| Compound | Space group | Case | Theory | Remark | Result |
|---|---|---|---|---|---|
| C6H9N7O3 | P-1 | - | r²SCAN+rVV10 | - | CBM effective mass 11.00 m_0 |
| Al2 Ni9 V1 | P4/mmm | - | r2SCAN | - | formation enthalpy -0.38 eV per atom |
| Ba1 S2 | Immm | - | r²SCAN+rVV10 | - | CBM effective mass 0.39 m_0 |
| Rb2NaTl3Cl6 | C2/m | - | r²SCAN+rVV10 | - | Bader volume averaged over Rb sites 27.6 Å³; Bader volume averaged over Na sites 9.8 Å³; Bader volume averaged over Tl sites 32.9 Å³; Bader volume averaged over Cl sites 35.0 Å³ |
| BiMgGa2O6 | C2/c | - | r2SCAN | - | compression modulus 121 GPa |
| Hf2Ti3Sn | Fmmm | - | r2SCAN | - | mean atoms-in-molecules (AIM) charge on Hf 0.44 e; mean atoms-in-molecules (AIM) charge on Ti 0.26 e; mean atoms-in-molecules (AIM) charge on Sn -1.60 e |
| MnSO4·5H2O | P-1 | - | HSE06 | - | largest magnitude of the magnetisation integrated over one Mn-centred atomic sphere 4.28 μB |
| monoclinic ErNiO3 | - | - | HSE06 | 4f moments left out | largest magnitude of the magnetisation integrated over one Ni-centred atomic sphere 1.56 μB |
| Au2 Ca3 Pd1 Sn3 | P-62m | - | r2SCAN | - | ε_2 at 0.5 eV excluding the intraband (Drude) term 21; ε_2 at 0.75 eV excluding the intraband (Drude) term 27; ε_2 at 1 eV excluding the intraband (Drude) term 30; ε_2 at 1.25 eV excluding the intraband (Drude) term 19; ε_2 at 1.5 eV excluding the intraband (Drude) term 29; ε_2 at 2 eV excluding the intraband (Drude) term 19 |
| B2 Ta2 W1 | P4/mbm | - | r2SCAN | - | NN B–B separation 1.91 angstrom; first-neighbor distance r(Ta–B) 2.43 angstrom; first-neighbor distance r(W–B) 2.47 angstrom |
| B2 Ru5 V2 Zr1 | P4/mbm | - | r2SCAN | - | first-neighbor distance r(Ru–B) 2.14 angstrom; first-neighbor distance r(Zr–Ru) 2.63 angstrom; first-neighbor distance r(V–B) 2.65 angstrom |
| Ga4 Ge2 Y3 | P-62m | - | r2SCAN | - | L* 80; CIE 1976 a* coordinate 6; b* -2; colour coordinate C* (CIELAB) 6 |
| Li2 S6 Sc2 Zr1 | C2/m | - | r2SCAN | - | energy spacing of the two uppermost valence bands 0.00 eV |
| Al12 Ge1 Zn3 | P4/mmm | - | r2SCAN | - | elastic constant C11 117 GPa; elastic constant C12 75.7 GPa; elastic constant C13 69.1 GPa; elastic constant C33 124 GPa; elastic constant C44 32.8 GPa; elastic constant C66 28.4 GPa |
| SrAuSn | Pnma | 119Sn Mössbauer spectrum | r2SCAN | - | average Mössbauer isomer shift (IS) referenced to CaSnO3 or SnO2 1.93 mm/s |
| C4H8CuN4O8 | C2/c | - | r²SCAN+rVV10 | - | maximum spin moment within an atomic sphere 0.70 μB; average spin splitting within 1 eV below the valence band maximum 0.012 eV; average spin splitting in the lowest 1 eV of unoccupied states 0.005 eV; relative energy of the lowest-lying non-altermagnetic spin structure (lowest altermagnet taken as zero) 0.0 meV per magnetic atom |
| CaNb2Al4 | I4/mmm | - | r2SCAN | - | principal component of the electric field gradient at the calcium site 1.02 ×10²¹ V/m²; electric field gradient asymmetry η at the calcium nucleus 0.00; magnitude of C_Q(Ca) 1.00 MHz; Ca NQR frequency ν_NQR (highest line) 0.215 MHz; principal component of the electric field gradient at the niobium site -1.90 ×10²¹ V/m²; electric field gradient asymmetry η at the niobium nucleus 0.00 |
| Er1 Ga1 Ir1 | Pnma | - | r2SCAN | - | spectral width of the hyperbolic regime 0.00 eV; average interband dielectric loss factor ε″ over the 800–2500 nm band 40 |
| Al4 Ca2 Pt3 Si1 | P-4m2 | - | r2SCAN | - | electronic density of states N(E_F) with SO coupling 0.41 per eV per atom; binding energy per atom relative to free atoms (SOC included) 4.76 eV per atom |
| Al1 Ge1 Ni6 | P4/mmm | - | r2SCAN | - | Bader volume averaged over Ni sites 11.8 Å³; Bader volume averaged over Al sites 5.1 Å³; Bader volume averaged over Ge sites 12.4 Å³ |
| Ag2 Cl5 Rb3 | Immm | - | r²SCAN+rVV10 | - | first-neighbor distance r(Ag–Cl) 2.55 angstrom; first-neighbor distance r(Rb–Cl) 3.28 angstrom |
| La1 Ni1 Pd1 Zn1 | R3m | - | r2SCAN | - | magnitude of C_Q(Ni) 13.7 MHz; Ni NQR frequency ν_NQR (highest line) 6.84 MHz; principal component of the electric field gradient at the palladium site 11.3 ×10²¹ V/m²; electric field gradient asymmetry η at the palladium nucleus 0.00; magnitude of C_Q(Pd) 181 MHz; Pd NQR frequency ν_NQR (highest line) 54.2 MHz |
| Ca1 F5 Sb1 | Cc | - | HSE06 | - | calculated minimum direct band gap 6.06 eV; calculated E_gap with SO coupling 6.00 eV; calculated lowest direct energy gap with spin–orbit effects 6.02 eV |
| EuRhF6 | Fm-3m | - | r2SCAN | - | E_above_hull 77 meV per atom; cohesion energy 4.44 eV per atom; D_calc 4.12 g/cc |
| Ba1 Cl12 Sb2 | P1 | - | r²SCAN+rVV10 | - | formation enthalpy -1.33 eV per atom |
| Sn5(PO4)6 | R-3 | - | r2SCAN | - | calculated minimum direct band gap 4.73 eV; calculated E_gap with SO coupling 4.40 eV |
| K3 Na2 P3 Sn1 | Cmce | - | r²SCAN+rVV10 | - | calculated lowest direct energy gap with spin–orbit effects 1.49 eV |
| La1 Mg2 Sn2 | I4/mmm | - | r2SCAN | - | modulus of rigidity (G) 22.5 GPa; Young's modulus E 59.2 GPa; Poisson's ratio 0.32; D_calc 5.27 g/cc; modulus of hydrostatic compression 53.5 GPa; universal elastic anisotropy index 0.41 |
| Ac1 B1 O3 | Pnma | - | r2SCAN | - | hole effective mass along the b axis 1.1 m_0; c-axis hole effective mass 5.8 m_0; hole effective mass along the a axis 17 m_0 |
| C4H6ClLiO6 | P-1 | - | r²SCAN+rVV10 | - | electron effective mass for density of states calculations 7.5 m_0; electron effective density of states (Nc) at room temperature 5.1e+20 cm^-3; gap to the next-higher conduction band 0.01 eV; hole eff. mass 33 m_0; m*_DOS,h 27 m_0; effective DOS N_v (T = 300 K) 3.5e+21 cm^-3 |
| Mo2 N5 Sr2 | Pmm2 | - | r2SCAN | - | ε_2 at 0.5 eV excluding the intraband (Drude) term 3.3; ε_2 at 0.75 eV excluding the intraband (Drude) term 1.8; ε_2 at 1 eV excluding the intraband (Drude) term 2.5; ε_2 at 1.25 eV excluding the intraband (Drude) term 4.7; ε_2 at 1.5 eV excluding the intraband (Drude) term 2.3; ε_2 at 2 eV excluding the intraband (Drude) term 3.0 |
| Ag2 Ga1 Mg5 | Pbam | - | r2SCAN | - | partial DOS of Ag 4d states at E_F per eV and Ag atom 0.029; partial DOS of Ga 4s states at E_F per eV and Ga atom 0.058; partial DOS of Ga 4p states at E_F per eV and Ga atom 0.46 |